First-principles data

When K₂CuNbS₄ (Fddd, #70) is calculated with r2SCAN+rVV10, the mean phonon frequency (K) is 95 cm-1, the mean phonon frequency (Cu) is 134 cm-1, the mean phonon frequency (Nb) is 229 cm-1 and the mean phonon frequency (S) is 232 cm-1. When B2 PdCu (Pm-3m) is calculated with DFT-r2SCAN, the mean phonon frequency (Pd) is 137 cm-1 and the mean phonon frequency (Cu) is 170 cm-1. We ran DFT-r2SCAN on Ca₂Ti₃O₈ (C2/m, #12) and found that its mean phonon frequency (Ca) is 227 cm-1, its mean phonon frequency (Ti) is 292 cm-1 and its mean phonon frequency (O) is 437 cm-1. When Rb3Ta(O2)4 (I-42m) is calculated with DFT-r2SCAN, the mean phonon frequency (Rb) is 81 cm-1, the mean phonon frequency (Ta) is 188 cm-1 and the mean phonon frequency (O) is 408 cm-1. When orthorhombic LiO₂ is calculated with DFT-r2SCAN, the mean phonon frequency is 391 cm-1, the Debye temperature of the mean phonon frequency is 749 K, the widest phonon gap is 648 cm-1, the zero point energy is 72.6 meV/atom and the isochoric specific heat at 298 K is 1.46 J/(g K). We ran r2SCAN+rVV10 on In5Bi3 (I4/mcm) and found that its mean phonon frequency (In) is 64 cm-1 and its mean phonon frequency (Bi) is 52 cm-1. When BaAu₂SnSe₄ (I222, #23) is calculated with r2SCAN+rVV10, the mean phonon frequency (Ba) is 65 cm-1, the mean phonon frequency (Au) is 72 cm-1, the mean phonon frequency (Sn) is 141 cm-1 and the mean phonon frequency (Se) is 143 cm-1. When LiSr3RuO6 (R-3c) is calculated with DFT-r2SCAN, the mean phonon frequency (Li) is 264 cm-1, the mean phonon frequency (Sr) is 148 cm-1, the mean phonon frequency (Ru) is 264 cm-1 and the mean phonon frequency (O) is 381 cm-1. When BaMnF₄ (Cmc2₁, #36) is calculated with r2SCAN+U, the mean phonon frequency (Ba) is 97 cm-1, the mean phonon frequency (Mn) is 210 cm-1 and the mean phonon frequency (F) is 237 cm-1. When MnFe₃O₅ (Cmcm, #63) is calculated with r2SCAN+U, the mean phonon frequency (Mn) is 173 cm-1, the mean phonon frequency (Fe) is 229 cm-1 and the mean phonon frequency (O) is 405 cm-1. We ran r2SCAN+rVV10 on K₂HgSnSe₄ (I4̄2m, #121) and found that its mean phonon frequency (K) is 110 cm-1, its mean phonon frequency (Hg) is 58 cm-1, its mean phonon frequency (Sn) is 144 cm-1 and its mean phonon frequency (Se) is 127 cm-1. We ran DFT-r2SCAN on La3BeAlS7 (P63) and found that its mean phonon frequency (La) is 104 cm-1, its mean phonon frequency (Be) is 457 cm-1, its mean phonon frequency (Al) is 268 cm-1 and its mean phonon frequency (S) is 229 cm-1. When La₃NiAlS₇ (P6₃, #173) is calculated with DFT-r2SCAN, the mean phonon frequency (La) is 106 cm-1, the mean phonon frequency (Ni) is 142 cm-1, the mean phonon frequency (Al) is 340 cm-1 and the mean phonon frequency (S) is 228 cm-1. When Sr₂AlVO₅ (Ima2, #46) is calculated with r2SCAN+U, the mean phonon frequency (Sr) is 147 cm-1, the mean phonon frequency (Al) is 488 cm-1, the mean phonon frequency (V) is 288 cm-1 and the mean phonon frequency (O) is 419 cm-1. We ran r2SCAN+U on Sc₂GaVO₆ (R3, #146) and found that its mean phonon frequency (Sc) is 279 cm-1, its mean phonon frequency (Ga) is 219 cm-1, its mean phonon frequency (V) is 296 cm-1 and its mean phonon frequency (O) is 433 cm-1. We ran r2SCAN+U on Na₂UO₂(BO₃) (Cmcm, #63) and found that its mean phonon frequency (Na) is 158 cm-1, its mean phonon frequency (U) is 145 cm-1, its mean phonon frequency (B) is 900 cm-1 and its mean phonon frequency (O) is 426 cm-1. When CuPtF₆ (Cc, #9) is calculated with DFT-r2SCAN, the mean phonon frequency (Cu) is 205 cm-1, the mean phonon frequency (Pt) is 193 cm-1 and the mean phonon frequency (F) is 335 cm-1. We ran DFT-r2SCAN on La₂WN₄ (Fddd, #70) and found that its mean phonon frequency (La) is 126 cm-1, its mean phonon frequency (W) is 196 cm-1 and its mean phonon frequency (N) is 475 cm-1. We ran DFT-r2SCAN on BeZnGe₂As₄ (I4̄2m, #121) and found that its mean phonon frequency (Be) is 487 cm-1, its mean phonon frequency (Zn) is 162 cm-1, its mean phonon frequency (Ge) is 190 cm-1 and its mean phonon frequency (As) is 182 cm-1. When CeOs4P12 (Im-3) is calculated with DFT-r2SCAN, the mean phonon frequency (Ce) is 87 cm-1, the mean phonon frequency (Os) is 168 cm-1 and the mean phonon frequency (P) is 345 cm-1. We ran r2SCAN+rVV10 on Bi₂MnTe₄ (R3̄m, #166) and found that its mean phonon frequency is 89 cm-1, its Debye temperature of the mean phonon frequency is 171 K, its widest phonon gap is 0 cm-1, its zero point energy is 16.6 meV/atom and its isochoric specific heat at 298 K is 0.174 J/(g K). When MgNiO₃ (R3̄, #148) is calculated with r2SCAN+U, the mean phonon frequency (Mg) is 335 cm-1, the mean phonon frequency (Ni) is 370 cm-1 and the mean phonon frequency (O) is 499 cm-1. We ran r2SCAN+U+rVV10 on CoZrBr₆ (C2/c, #15) and found that its mean phonon frequency (Co) is 138 cm-1, its mean phonon frequency (Zr) is 162 cm-1 and its mean phonon frequency (Br) is 113 cm-1. When Bi₃NF₆ (Pbcm, #57) is calculated with DFT-r2SCAN, the mean phonon frequency (Bi) is 106 cm-1, the mean phonon frequency (N) is 519 cm-1 and the mean phonon frequency (F) is 220 cm-1. When MgInF₅ (C2/c, #15) is calculated with DFT-r2SCAN, the mean phonon frequency (Mg) is 357 cm-1, the mean phonon frequency (In) is 179 cm-1 and the mean phonon frequency (F) is 294 cm-1. We ran DFT-r2SCAN on MnFeCoSi (F-43m) and found that its mean phonon frequency (Mn) is 260 cm-1, its mean phonon frequency (Fe) is 240 cm-1, its mean phonon frequency (Co) is 235 cm-1 and its mean phonon frequency (Si) is 315 cm-1. When YRh₂PtB (P4/mmm, #123) is calculated with DFT-r2SCAN, the mean phonon frequency (Y) is 152 cm-1, the mean phonon frequency (Rh) is 143 cm-1, the mean phonon frequency (Pt) is 103 cm-1 and the mean phonon frequency (B) is 542 cm-1. When SrPtWO₆ (P312, #149) is calculated with DFT-r2SCAN, the mean phonon frequency (Sr) is 125 cm-1, the mean phonon frequency (Pt) is 186 cm-1, the mean phonon frequency (W) is 172 cm-1 and the mean phonon frequency (O) is 460 cm-1. We ran r2SCAN+rVV10 on In₂Te₃ (Imm2, #44) and found that its mean phonon frequency (In) is 114 cm-1 and its mean phonon frequency (Te) is 97 cm-1. We ran r2SCAN+rVV10 on SnGeS₃ (P2₁/c, #14) and found that its mean phonon frequency (Sn) is 81 cm-1, its mean phonon frequency (Ge) is 207 cm-1 and its mean phonon frequency (S) is 235 cm-1. We ran DFT-r2SCAN on YZr₂F₁₁ (Ibam, #72) and found that its mean phonon frequency (Y) is 196 cm-1, its mean phonon frequency (Zr) is 262 cm-1 and its mean phonon frequency (F) is 291 cm-1. We ran DFT-r2SCAN on GdBiO₄ (C2/c, #15) and found that its mean phonon frequency (Gd) is 135 cm-1, its mean phonon frequency (Bi) is 147 cm-1 and its mean phonon frequency (O) is 399 cm-1.